Computed values

SnGe7 in Cm, at 1 GPa
functional: GGA-PBE
volume: 25.0 Å³ per atom